the aqueous conversion of [Cd(C2H5O7P2)(H2O)4]⁻ (octahedral, singlet, ligand bound by 2 phosphoryl O, protonated at alcohol O and phosphoryl O) to [Cd(C2H5O7P2)(H2O)5]⁻ (capped trigonal prismatic, singlet, ligand bound by 2 phosphoryl O, protonated at alcohol O and phosphoryl O), balanced by liquid water; ligand, in any protonation state: 1-hydroxyethane-1,1-diphosphonate / ωB97M-V/SMD//B3LYP-D4 with no outer waters (remark: not checked against measurements) / ΔG° at 25 °C 12.4 kJ mol⁻¹
amorphous In-Ga-Zn oxide (In:Ga:Zn = 2:1:2), O atom (bonded to 2 In and 1 Zn; 3.43 Å from the defect) at an O vacancy with one H 3.5 Å away (charge -1; as H on metal; the missing O was bonded to 2 In and 1 Zn; the metals nearest to the vacant site are In at 1.6 Å, Zn at 1.7 Å, Zn at 1.8 Å, In at 3.6 Å and Zn at 4.0 Å) / DFT-r2SCAN (remark: such values missed their lab check; a learned potential made the glass; metals trap two of the electrons, and in HSE06 such forms are almost never as stable as charge +1; the sign means little, as η is near 1) / ¹⁷O quadrupole coupling C_Q (eQV_zz/h) -5.29 MHz / ηQ 0.95
Hf1 O4 Zr1 [Pc, #7], point defect Au_Hf, polar orthorhombic phase, Hf and Zr in alternate (001) planes, charge -2, spin 1/2, about C1 symmetry, nucleus: O with 1 Hf at 2.14 Å, 2 Zr at 2.15 to 2.23 Å and 1 Au at 2.24 Å, 2.24 Å from the atom with the most spin / DD-PBE0 on HSE06 geometries / isotropic hyperfine parameter a for ¹⁷O -52.8 MHz / A_dip(¹⁷O) (A∥ = A_iso + 2A_dip) -15.0 MHz / ¹⁷O nuclear quadrupole coupling e²Qq/h -1.93 MHz / local spin population from Voronoi analysis 0.090 electrons
α-cristobalite SiO2(101) with 4.9 single silanols per nm², etch step (*O)SnF3 + HF(g) → *OH + SnF4(g) (HF breaking the last Sn-O back bond; once the site has reacted with 2 HF; Sn in place of the reacting Si atom; the site also has a dative bond to *OH), 1.63 nm² cell / transition-state theory on HSE06-D3(BJ)//r²SCAN+rVV10 with a ωB97M-V cluster correction (remark: r2SCAN+rVV10 missed its lab check on barriers; the products lie above the transition state; this method's largest rise lies between other states) / log10 of the rate of passage through the TS in s⁻¹ per free site from the gas-phase reactant at 1 Torr and 25 °C -2.5 / log10 of the rate of passage through the TS in s⁻¹ per free site from the gas-phase reactant at 1 Torr and 250 °C -0.4 / log10 of the rate of passage through the TS in s⁻¹ per free site from the gas-phase reactant at 1 Torr and 600 °C 0.7 / log10 of the rate constant in s⁻¹ for passage from the adsorbed state through the TS at 25 °C -1.7 / log10 of the rate constant in s⁻¹ for passage from the adsorbed state through the TS at 250 °C 4.4 / log10 of the rate constant in s⁻¹ for passage from the adsorbed state through the TS at 600 °C 7.7
wurtzite GaN [P63mc], interstitial Ta, charge +3, no free-carrier scattering, 1e20 defects/cm³ / r²SCAN + T-matrix and Boltzmann transport (remark: this method missed its lab check on dopants that give free carriers; the defect's scattering is probably a little low) / average defect scattering rate of 1 THz phonons from the force-constant difference alone 1.4 ns⁻¹ / average defect scattering rate of 1.5 THz phonons from the force-constant difference alone 12 ns⁻¹ / average defect scattering rate of 2 THz phonons from the force-constant difference alone 110 ns⁻¹ / average defect scattering rate of 3 THz phonons from the force-constant difference alone 120 ns⁻¹ / average defect scattering rate of 4 THz phonons from the force-constant difference alone 150 ns⁻¹ / average defect scattering rate of 6 THz phonons from the force-constant difference alone 150 ns⁻¹
amorphous Al2O3 with a surface OH density of 7.2 nm⁻², band of the bend of OH bonded to two Al (the 3rd highest in wavenumber of 4 such; one mode per cell) at the reacting site after the step O-H* + HfCl4 → O-HfCl3* + HCl, lateral cell size 1.1 nm² / rev-vdW-DF2 (remark: such values missed their lab check in r2SCAN+rVV10; one small patch, and a learned potential made the glass; other bonds also changed, which the equation doesn't show; the product may have lower forms) / harmonic vibrational frequency 892 1/cm
bixbyite In2O3 [Ia-3], Te on O's site, net spin 0 μB at charge +6 and 1 μB at charge +5, in a metastable form at charge +6 / HISS (remark: it has rearranged away from the named sites; a lower state was found; one charge is never the lowest (negative U); an unsure charge correction; one vibration describes it poorly; the host also self-traps holes; such barriers missed their lab check, and real ones can be far lower) / hole capture barrier Eb (classical, CCD, initial charge state q = +5) 0.01 eV
a P vacancy near the interface of HfO2 on In-terminated InP(001), 4.9 Å into the InP from interface 2, the lower cation-terminated (001) face of InP against HfO2, at a site bonded to 4 In / DFT-r2SCAN (remark: one site in one model; the same calculation in HSE06 missed its lab check) / +1/-1 trap level above the InP valence band edge 0.58 eV
Hf1 O2 [Pca2_1, #29], point defect La_Hf, charge +1, spin 1, about C1 symmetry, nucleus: O with 2 Hf at 2.02 to 2.13 Å, 1 O at 2.29 Å and 1 La at 2.49 Å, 2.29 Å from the atom with the most spin / DFT-HSE06 (remark: a lower, rearranged state exists; the defect's images may have set the spin's place; the electron may be partly the host's own) / isotropic hyperfine parameter a for ¹⁷O -23.3 MHz / A_dip(¹⁷O) (A∥ = A_iso + 2A_dip) -30.1 MHz / ¹⁷O nuclear quadrupole coupling e²Qq/h -6.01 MHz / quadrupolar asymmetry parameter ηQ 0.54 / local spin population from Voronoi analysis 0.369 electrons / spin-up minus spin-down s occupation in the atom's PAW sphere 0.008 electrons
vacant N site near the boundary between non-crystalline Al2O3 and non-crystalline Si3N4, a-Si3N4 side, 1.8 Å from interface 2, site with 3 Si nearest neighbors / DFT-HSE06 (remark: one site in one model; this method missed its lab check) / a_iso (29Si, atom with the most spin, q = 0) -767.8 MHz
bare ZnO(10-10) in the wurtzite structure, ordered monolayer of the sulfonic acid C6H6O3S (R-SO3H → RSO3* + H*, R = phenyl, H* on a surface anion), 3.98 × 10¹⁴ molecules/cm², 2 per cell / rev-vdW-DF2 (remark: not checked against measurements) / ΔE_rxn per molecule (vs uncoated surface + gas, negative if favourable) -2.68 eV / grafting energy per unit area from the vapour onto the ungrafted surface (negative = favourable) -10.7 eV/nm²
transfer of one hydrogen atom from CH3CH2OH* to the surface, leaving CH2CH2OH*, on Mo(110) initially covered with 2.3 EtCp groups/nm², simulation cell of 1.75 nm² in the surface plane / harmonic transition-state theory on optB88-vdW//rev-vdW-DF2 (remark: the same calculation in rev-vdW-DF2 missed its lab check on clean surfaces' barriers) / log10(k1/s⁻¹), forward step, T = 200 °C 2.8 / log10(k1/s⁻¹), forward step, T = 300 °C 4.2 / log10(k1/s⁻¹), forward step, T = 400 °C 5.3 / log10 of the reverse rate constant in s⁻¹ at 300 °C, per site at unit coverages 4.9 / log10(sr) at 300 °C, with sr the reactive sticking coefficient without blocking by the layer -6.9